Simulation summary

## an O vacancy near the interface of amorphous HfO2 on monolayer WSe2, 2.5 Å into the amorphous HfO2 from interface 1, at a site bonded to 3 Hf
HSE06+D3(BJ) results
remark: one site in one model
total spin magnetization in charge state 0: 0.00 μB
closest Hf–Hf distance across the vacancy at charge 0: 3.19 Å

## an As vacancy near the interface of pseudomorphic In0.5Al0.5As on In0.5Ga0.5As(001), 0.7 Å into the In0.5Ga0.5As from interface 1, at a site bonded to 1 Al + 1 Ga + 2 In
HSE06 results
remark: one site in one model
total spin magnetization in charge state -2: 1 μB
min. Ga-In distance across vacancy (charge state -2): 2.75 Å
Hirshfeld spin on the main spin-bearing atom, Al, q = -2: 0.18 μB

## O_i near the a-HfO2/a-InGaZnO4 interface, 1.6 Å inside amorphous InGaZnO4 from interface 1, coordinated by 1 In, 1 O and 1 Zn in the 0 charge state and by 1 Hf, 1 In and 1 Zn in the -2 state
HSE06 results
remark: one site in one model
total spin magnetization in charge state -1: 1 μB
distance from the O atom to its nearest bonded neighbor, Zn, in the -1 charge state: 2.161 Å
IAO atomic charge of O for the defect in charge state -1: -0.58 e
Hirshfeld spin on the main spin-bearing atom, O, q = -1: 0.84 μB

## interstitial H near the interface of Si3N4 with GaN of either polarity, N-face (000-1) GaN against Si3N4, interface 2, 4.9 Å into the GaN, neighbours 1 N (charge +1) or 3 Ga (charge -1)
HSE06 results
remark: one site in one model
total spin magnetization in charge state +1: 0.00 μB
distance from the H atom to its nearest bonded neighbor, N, in the +1 charge state: 1.006 Å
IAO atomic charge of H for the defect in charge state +1: 0.25 e